First-principles data

crystal & space group & case & method & remark & result \\
\hline
rhombohedral W2CoLa2Sr2O12 & R-3m & - & SOGGA & - & magnetic moment 0.16 μ_B/atom \\
tetragonal AuIn3Sb4 & P4/mmm & - & PET-MAD-S 1.6 (machine-learned potential) & - & elastic tensor component C44 8.40 GPa; Poisson's ratio (Hill) 0.337; longitudinal sound velocity v_l (polycrystalline) 3.120 km/s; polycrystalline shear wave velocity 1.549 km/s; Debye temperature derived from elastic moduli 172.7 K \\
tetragonal GeTe2 (germanium ditelluride) & I4/mcm & - & r²SCAN-L & - & heat of formation 0.14 eV per atom \\
orthorhombic Pt6MnIn5 & Immm & - & DFT-PBEsol & - & average volume per atom 16.9 A^3/atom \\
hexagonal Ni7Pt & P-6m2 & - & DFT (LDA) & - & magnetic moment 0.58 μ_B/atom \\
monoclinic PbSnAu4K4 & C2 & - & MS-PBEl & doubtful: it includes the strain energy of another functional's geometry & heat of formation -0.29 eV per atom \\
orthorhombic NiPtCo4Fe4 & Amm2 & external pressure of 5 GPa & DFT-r2SCAN & - & density of electronic states g(E) within roughly 0.2 eV on either side of the Fermi level 0.709 states/eV per atom; spin polarisation near the Fermi level -67.07 %; max. atomic spin moment m_s 2.945 μB \\
tetragonal SnTe3 & P4/nmm & same cell size and shape as PbTe3 & MS2 & doubtful & density of electronic states g(E) within roughly 0.2 eV on either side of the Fermi level 0.484 states/eV per atom \\
orthorhombic AuZnRbTe2 & Cmme & biaxially strained by +1.2% in the (010) plane & vdW-DF & - & calculated band gap E_g 1.56 eV \\
Hf2Ir3Ni3 & Pmmm & - & DFT-PBEsol & - & average volume per atom 13.9 A^3/atom \\
rhombohedral Li6Si & R-3m & - & DFT-HSE06 & - & density of electronic states g(E) within roughly 0.2 eV on either side of the Fermi level 0.200 states/eV per atom \\
tetragonal Sn2PtLaSi & I4mm & same cell size and shape as LaPtGe2Si & r²SCAN+SOC & - & calculated band gap E_g 0.00 eV \\
tetragonal InAg2AsS4 & I-4 & - & MS2 & - & m_e* 0.55 mₑ \\
tetragonal Ga2Se2Te & I4_1md & biaxially strained by -0.75% in the (001) plane & DFT-r2SCAN & doubtful & m_e* 0.39 mₑ \\
orthorhombic AgC4P3 & Ima2 & - & DFT (LDA) & doubtful: the gap is so narrow that the bands may be crossed or inverted & calculated band gap E_g 0.03 eV \\
GaAl4SbAs4 & Imm2 & - & PBEsol+D3(BJ) & - & m_e* 0.33 mₑ \\
tetragonal ordered AlP0.2As0.4Sb0.4 & I-4m2 & - & DFT-PBEsol & - & m_e* 0.17 mₑ \\
monoclinic ordered SnS0.5Se1.5 & C2/m & C2/m-ordered, unlike-pair fraction 46% & optB88-vdW & doubtful: it includes the strain energy of another functional's geometry & energy measured from that of the Cm ordering with an unlike-pair fraction of 50% 0.303 meV atom⁻¹ \\
orthorhombic BiAg2AsSe4 & Imma & external pressure of 1 GPa & DFT-r2SCAN & - & density of electronic states g(E) within roughly 0.4 eV on either side of the Fermi level 0.112 states/eV per atom \\
monoclinic Sn4H8N2S2 & C2/c & - & DFT (LDA) & - & m_e* 0.63 mₑ \\
tetragonal ordered PuIn0.5Ga0.5 & P4/mmm & - & DFT-PBEsol & - & magnetic moment 0.00 μ_B/atom \\
rhombohedral Zn2Be2NaP3 & R3m & R3m-ordered, unlike-pair fraction 50% & DFT-HSE06 & - & strong-absorption onset (α = 10 μm⁻¹) 2.625 eV; R at 589 nm 27.87 %; real part of the complex refractive index at 589 nm 3.236; extinction coefficient k at 589 nm 0.041; real part of the complex refractive index at 193 nm 1.715; extinction coefficient k at 193 nm 3.068 \\
tetragonal Ni4Pd3Pt & I4/mmm & - & EAM (force field) & - & minimum optical phonon frequency ω_min at the Γ point (imaginary modes negative) 95.01 cm⁻¹ \\
In5Ga3As8 & Pmm2 & Pmm2 order with 38% unlike pairs & DFT-r2SCAN & doubtful: the gap is so narrow that the bands may be inverted & m_e* 0.02 mₑ \\